Crystal, Space group, System, Method, Remark, Result
supported Ir_3 cluster on a single layer of MoSe2, -, "lowest-energy isomer identified, without surface reaction", r2SCAN+rVV10, this method missed its lab check, "energy per atom above the bulk-metal reference 3.61 eV; cohesive energy per atom of the adsorbed cluster, including its bonding to the surface, vs. free atoms (positive = bound) 3.97 eV"
InGaZnO4 in the amorphous phase, -, "O atom (neighbours Zn at 1.88 Å (which has 4 O), Zn at 2.02 Å (4 O), Zn at 2.02 Å (4 O), In at 2.30 Å (4 O); 2.54 Å from the defect) at an O vacancy holding two H (charge 0; as two H on metals; the missing O was bonded to 2 In, 1 Ga and 1 Zn; nearest metals In at 2.1 Å, Zn at 2.2 Å, Ga at 2.3 Å, In at 2.6 Å and Zn at 3.0 Å)", r2SCAN, such values missed their lab check; a learned potential made the glass, ¹⁷O quadrupole coupling C_Q (eQV_zz/h) 3.18 MHz; electric field gradient asymmetry parameter 0.76
SnO2 (P42/mnm) with Ta on 4.17% of the Sn sites (1.1×10²¹ cm⁻³), -, "periodic array of neutral dopants, at the undoped r2SCAN lattice, no spin-orbit coupling", LAK on r2SCAN geometries, not checked against measurements, height of the Fermi level above the conduction band bottom for rigid-band doping of the pure crystal to the same free-electron density 1.250 eV; density of states at E_F with the host bands unperturbed and E_F shifted to give the same electron concentration 1.8e+21 per eV per cm³
the reaction CH3CCH2N(CH3)CH3* → N(CH3)2* + CH3CCH2* on Ni/Si-terminated NiSi(111), -, -, r2SCAN+rVV10//rev-vdW-DF2, the same calculation in rev-vdW-DF2 missed its lab check, forward activation barrier from the adsorbed reactant 1.14 eV
solid Ru(C5Me5)(CO)2Cl, -, P21/c molecular crystal with 4 formula units in the primitive unit cell, rev-vdW-DF2, -, crystal density 1.695 g/cm3; lattice repeat distance along the unique axis 7.948 angstrom
reaction NbCl5(g) + 13/2 SiH3Cl(g) → NbSi2(s) + 5/4 SiCl4(g) + 13/4 SiH2Cl2(g) + 13/2 H2(g), -, -, optB88-vdW//rev-vdW-DF2, "this method missed its lab check, putting depositions too far uphill", reaction energy (electronic) -2.06 eV; reaction Gibbs energy at 200 °C with all gaseous species at partial pressures of 1 bar -3.65 eV; reaction Gibbs energy at 300 °C with all gaseous species at partial pressures of 1 bar -3.95 eV; reaction Gibbs energy at 400 °C with all gaseous species at partial pressures of 1 bar -4.25 eV
amorphous In-Ga-Zn oxide (In:Ga:Zn = 5:1:6), -, "O atom (bonded to 2 In and 2 Zn; 3.75 Å from the defect) at an O vacancy (charge 0; the missing O was bonded to 1 In, 1 Ga and 2 Zn; nearest metals Ga at 1.5 Å, In at 2.0 Å, Zn at 2.1 Å, Zn at 2.8 Å and Zn at 2.9 Å)", r2SCAN, such values missed their lab check; a learned potential made the glass, ¹⁷O quadrupole coupling C_Q (eQV_zz/h) -2.49 MHz; electric field gradient asymmetry parameter 0.39
adlayer of TiCp on N/Ti-terminated TiN(100), -, simulation cell of 1.34 nm² in the surface plane, rev-vdW-DF2, lies above a mixture of thinner and denser layers in rev-vdW-DF2, Φ at 1.5 adsorbates per nm² 3.34 eV; mean atoms-in-molecules (Bader) net charge per adsorbate at 1.5 per square nanometre 0.29 e
H_i in the interfacial region of SiO2 on Si(110), -, "interface 2, 7.5 Å deep in Si, 2 bonded Si neighbours when charged +1, 1 when charged -1", HSE06, one site in one model; a metastable level; this method missed its lab check, "trap energy E_T − E_V for the +1/0 transition, referenced to the Si valence band 0.96 eV; distance of the (+1/0) trap level below E_C of Si 0.16 eV; +1/0 CTL referenced to the VBM of amorphous SiO2 4.54 eV; E_c − E(+1/0), amorphous SiO2 2.93 eV; trap energy E_T − E_V for the 0/-1 transition, referenced to the Si valence band 0.60 eV; distance of the (0/-1) trap level below E_C of Si 0.52 eV"
pair of neutral Cr and Tl atoms in vacuum, -, "lowest-energy state found, zero impact parameter, as a function of c.m. collision energy", scalar-relativistic LDA, not checked against measurements, distance of closest approach r_0 at E = 300 eV 0.883 angstrom; distance of closest approach r_0 at E = 1000 eV 0.652 angstrom; distance of closest approach r_0 at E = 3000 eV 0.470 angstrom
gas-phase dissociation Ru(allyl)Br(CO)3 → RuBr(CO)3 + allyl, -, -, r2SCAN-D4//ωB97X-D3(BJ), not checked against measurements, 0 K bond dissociation energy 2.44 eV
(2×2)-O_fcc/Ir(111) at θ_O = 0.25, -, "F atom (in F2S; bonded to S; one of 2 alike) of reacted SF4 (split into F2OS (with O from the slab, on Ir) and 2 × F (on Ir)), adsorbate coverage of 0.98 per nm²", r2SCAN ΔSCF on r2SCAN+rVV10 geometries, "its lab check passed, but had no case like this; other products may be lower", binding energy E_b of the fluorine 1s level with respect to the Fermi energy after calibration to one experimental line 685.89 eV
amorphous In-Ga-Zn oxide (In:Ga:Zn = 2:2:1), -, "In atom (bonded to 5 O at 2.09 to 2.24 Å), defect-free, quenched sample 4", r2SCAN with semicore states, "such values missed their lab check, which had only other elements; a learned potential made the glass", ¹¹⁵In NMR quadrupolar coupling parameter C_Q 272 MHz
monoclinic HfO2, No. 14, "tungsten incorporated on the hafnium sublattice, charge -2, spin 1, about C1 symmetry, nucleus: W with 6 O at 2.03 to 2.36 Å, part of the defect and with the most spin", r2SCAN on HSE06 geometries, this charge is never the stable one, Voronoi atomic spin population ρ 1.501 electrons
Sn on In's site near the interface of amorphous HfO2 on amorphous In3GaZn2O8, -, 1.5 Å into the amorphous In3GaZn2O8 from interface 1, TASK, one site in one model; shallow levels aren't counted, Fermi-level-independent charge state in the band gap of amorphous In3GaZn2O8 1 e
zinc-blende Si0.5Ge0.5, -, "tin incorporated on the germanium sublattice, alloy with ordered site occupancies, energetically preferred defect structure taken separately for each charge", HSE06, the same atoms are lower as another defect; not checked against measurements, "Ω_rel at q = 0 10.5 Å^3; dE_f/dε for biaxial strain in the (001) plane, tension positive, q = 0 -72 meV/%; strain derivative of the defect formation energy under uniaxial tension along [110], charge state 0 -35 meV/%"